r2SCAN+rVV10 with HSE06 band edges gives tetragonal AlInP2(001) [zincblende (100)] with a tetragonal Bi2OS2(001) overlayer a valence band offset (Bi2OS2 relative to AlInP2) of -0.64 eV and a conduction band offset (Bi2OS2 relative to AlInP2) of -2.16 eV.
DFT (r2SCAN) predicts that MgAu10 (C2/m) has a ηQ(Mg) of 0.27.
DFT (r2SCAN) predicts that TiNbPt2 (P4/mmm) has a Curie temperature of 67 K.
r2SCAN with HSE06 band edges predicts that the K_Ba defect in Ba3Y2O6 (I4/mmm) (4e position (0, 0, 0.18), grown under conditions most conducive to this defect) has a defect formation energy at mid-gap of -0.28 eV.